Simulation summary

clean Ru(0001) surface, reaction Hf(NO3)4 → Hf(NO3)4* (between the inhibitors) at a full inhibitor layer of (dimethylamino)trimethylsilane (bound by SiMe3(NMe2) → SiC5H14N* + ½ H2; 1.9 per nm²), supercell area 1.57 nm², p<sub>gas</sub> = 10 Pa by transition-state theory on rev-vdW-DF2//r²SCAN+rVV10 (remark: not checked against measurements; from a constrained structure, not a true saddle; other bonds change too; the adsorbed precursor is ionized, so this holds only at about one per cell; the inhibitors move aside, over an unknown barrier; the top may be a constrained point on the way into the layer; with estimated vibrations) → log10 of the net rate per site in s⁻¹ at 150 °C, for this reaction in the absence of competing ones 4.1, log10 of the net rate per site in s⁻¹ at 250 °C, for this reaction in the absence of competing ones 4.0, log10 of the net rate per site in s⁻¹ at 350 °C, for this reaction in the absence of competing ones 4.0